crystal & space group & theory & remark & static dielectric constant \\
\hline
AuInO2 & No. 166 & r2SCAN meta-GGA & - & 9.1 \\
BCa3O3P & No. 194 & r2SCAN meta-GGA & - & 13.3 \\
F6SnZr & No. 225 & r2SCAN meta-GGA & has imaginary modes & 15.0 \\
HfZr3S8 & R-3m & r2SCAN and r2SCAN+rVV10 & - & 29.1 \\
F6MgSn & No. 148 & r2SCAN meta-GGA & - & 4.8 \\
O4RuSr & No. 141 & r2SCAN and HSE06 & - & 9.2 \\
BaI4O12Pd & No. 1 & r2SCAN meta-GGA & - & 8.6 \\
Ag3AuSe2 & I4132 & r2SCAN meta-GGA & - & 22.3 \\